Simulation summary

compound & symmetry & case & method & remark & result \\
\hline
Al$_3$Ta (tantalum trialuminide) & I4/mmm & (213) facet, outer planes as cut: Ta/Al/Al/Al at depths of 0.0/0.4/0.7/1.1 Å, axes: 3.8 × 3.8 × 8.6 Å & optB88-vdW//rev-vdW-DF2 & not checked against measurements & surface energy σ (at mid-range chemical potentials) 2.50 J m⁻² \\
native cobalt oxide, modelled as wurtzite CoO(0001) with 5.7 bridging OH/nm² & - & reaction C5H7O2* + H2 → Hacac + H* at a full inhibitor layer of acetylacetone (enol) (bound by Hacac + OH* → C5H7O2* + H2O; 2.8 per nm²), A = 1.40 nm² per cell & optB88-vdW//r²SCAN+rVV10 & r2SCAN+rVV10 missed its lab check on layers' densities and losses; a higher saddle may lie on the way; this method nearly closes the oxide's gap & activation barrier from the adsorbed state 1.30 eV; saddle-point energy relative to the isolated reactants 1.16 eV \\